non-crystalline HfO2 with 6.7 surface OH groups per square nanometer, reaction O-H* + Hf(NEtMe)4 → O-Hf(NEtMe)3* + HNEtMe (Hf(NEtMe)4 = tetrakis(ethylmethylamido)hafnium) at a full inhibitor layer of butanethiol (bound by BuSH + OH* → C4H9S* + H2O; 3.3 per nm²), 1.19 nm² cell, gas at 10 Pa by transition-state theory on r²SCAN+rVV10 (remark: not checked against measurements; from a constrained structure, not a true saddle; one patch of a glass that a learned potential made; with estimated vibrations) → log10 of the prefactor of the reaction from the adsorbed state in s⁻¹ (250 °C) 9.4, log10 of the rate constant of the reaction from the adsorbed state in s⁻¹ (250 °C) -4.1
bare Mo(110) slab, reaction Mo(NMe2)4 → Mo(NMe2)3* + NMe2* (Mo(NMe2)4 = tetrakis(dimethylamido)molybdenum) at a full inhibitor layer of aniline (bound by aniline → C6H6N* + ½ H2; 2.6 per nm²), less one molecule per cell,, 1.54 nm² cell, gas at 10 Pa by transition-state theory on r²SCAN+rVV10 (remark: not checked against measurements; an unconfirmed saddle; its electronic state is in doubt; with estimated vibrations) → log10 of the prefactor of the reaction from the adsorbed state in s⁻¹ (250 °C) 9.4, log10 of the rate constant of the reaction from the adsorbed state in s⁻¹ (250 °C) 0.2
non-crystalline SiO2 with 4.1 surface OH groups per square nanometer, reaction Ru(tmm)(CO)3 → Ru(tmm)(CO)2* + CO (Ru(tmm)(CO)3 = tricarbonyl(trimethylenemethane)ruthenium) at a full inhibitor layer of benzotriazole (bound by benzotriazole + OH* → C6H4N3* + H2O; 2.1 per nm²), less one molecule per cell,, 1.45 nm² cell, gas at 10 Pa by transition-state theory on r²SCAN+rVV10 (remark: not checked against measurements; a lower path may exist; from a constrained structure, not a true saddle; one patch of a glass that a learned potential made; the reference layer relaxed to a lower form; the slab has a lower form; with estimated vibrations) → log10 of the prefactor of the reaction from the adsorbed state in s⁻¹ (250 °C) 11.9, log10 of the rate constant of the reaction from the adsorbed state in s⁻¹ (250 °C) -8.6
non-crystalline Al2O3 with 7.2 surface OH groups per square nanometer, reaction Mo(CO)6 → Mo(CO)5* + CO at a full inhibitor layer of butyltrihydroxysilane (bound by Si(nBu)(OH)3 + OH* → SiC4H11O3* + H2O; 3.6 per nm²), less one molecule per cell,, 1.11 nm² cell, gas at 10 Pa by transition-state theory on r²SCAN+rVV10 (remark: not checked against measurements; one patch of a glass that a learned potential made; the slab has a lower form; with estimated vibrations) → log10 of the prefactor of the reaction from the adsorbed state in s⁻¹ (250 °C) 12.6, log10 of the rate constant of the reaction from the adsorbed state in s⁻¹ (250 °C) -10.6
amorphous Si3N4 with 4.3 NH2 and 4.3 NH per nm², reaction [C11H19O2]* + MoO2Cl2 → Cl* + [C11H19O2]MoO2Cl at a full inhibitor layer of 2,2,6,6-tetramethyl-3,5-heptanedione (enol) (bound by Hthd + NH2* → C11H19O2* + NH3; 1.7 per nm²), less one molecule per cell,, 1.16 nm² cell, gas at 10 Pa by transition-state theory on r²SCAN+rVV10 (remark: not checked against measurements; its edge-sharing tetrahedra may be unusually reactive; one patch of a glass that a learned potential made; the reference layer relaxed to a lower form; the slab has a lower form; with estimated vibrations) → log10 of the prefactor of the reaction from the adsorbed state in s⁻¹ (400 °C) 13.2, log10 of the rate constant of the reaction from the adsorbed state in s⁻¹ (400 °C) -8.6
Cl/Si(100)-(2×1) at one Cl per dimer atom, reaction SiH3Me → SiH2Me* + H* (opening one of the surface's Si-Si bonds; SiH3Me = methylsilane), 1.18 nm² cell, gas at 10 Pa by transition-state theory on r²SCAN+rVV10 (remark: this method missed its lab check on sticking probabilities; a higher saddle may lie on the way; with estimated vibrations) → log10 of the prefactor of the reaction from the adsorbed state in s⁻¹ (250 °C) 10.9, log10 of the rate constant of the reaction from the adsorbed state in s⁻¹ (250 °C) -9.7
bare Cu(111), reaction Hf(NMe2)4 → C8H23HfN4* + H* (by C-H scission; Hf(NMe2)4 = tetrakis(dimethylamido)hafnium) at a full inhibitor layer of benzenethiol (bound by PhSH → C6H5S* + ½ H2; 5.4 per nm²), less one molecule per cell,, 1.48 nm² cell, gas at 10 Pa by transition-state theory on r²SCAN+rVV10 (remark: not checked against measurements; a higher saddle may lie on the way; a surface atom is drawn up, over an unknown barrier; an unconfirmed saddle; the inhibitors move aside, over an unknown barrier; with estimated vibrations) → log10 of the prefactor of the reaction from the adsorbed state in s⁻¹ (250 °C) 9.9, log10 of the rate constant of the reaction from the adsorbed state in s⁻¹ (250 °C) -17.1
clean (100) surface of TiN, reaction Ru(C6H6)(chd) → Ru(chd)* + C6H6* (Ru(C6H6)(chd) = (benzene)(1,3-cyclohexadiene)ruthenium) at a full inhibitor layer of acetic acid (bound by AcOH → C2H3O2* + ½ H2; 5.6 per nm²), 1.78 nm² cell, gas at 10 Pa by transition-state theory on r²SCAN+rVV10 (remark: not checked against measurements; from a constrained structure, not a true saddle; with estimated vibrations) → log10 of the prefactor of the reaction from the adsorbed state in s⁻¹ (250 °C) 13.0, log10 of the rate constant of the reaction from the adsorbed state in s⁻¹ (250 °C) -47.4
bare Ru(0001) slab, reaction [C2H3O2]* + Hf(MeCp)2Me(OMe) → Me* + [C2H3O2]Hf(MeCp)2(OMe)* (Hf(MeCp)2Me(OMe) = methoxo(methyl)bis(methylcyclopentadienyl)hafnium) at a full inhibitor layer of acetic acid (bound by AcOH → C2H3O2* + ½ H2; 7.6 per nm²), 1.57 nm² cell, gas at 10 Pa by transition-state theory on r²SCAN+rVV10 (remark: not checked against measurements; from a constrained structure, not a true saddle; with estimated vibrations) → log10 of the prefactor of the reaction from the adsorbed state in s⁻¹ (250 °C) 10.5, log10 of the rate constant of the reaction from the adsorbed state in s⁻¹ (250 °C) -29.9
bare W(110) slab, reaction [S]* + Zr(NMe2)4 → NMe2* + [S]Zr(NMe2)3* (Zr(NMe2)4 = tetrakis(dimethylamido)zirconium) at a full inhibitor layer of butanethiol (bound by BuSH → C4H9* + S* + ½ H2; 2.7 per nm²), 1.48 nm² cell, gas at 10 Pa by transition-state theory on r²SCAN+rVV10 (remark: not checked against measurements; from a constrained structure, not a true saddle; with estimated vibrations) → log10 of the prefactor of the reaction from the adsorbed state in s⁻¹ (250 °C) 8.0, log10 of the rate constant of the reaction from the adsorbed state in s⁻¹ (250 °C) 1.3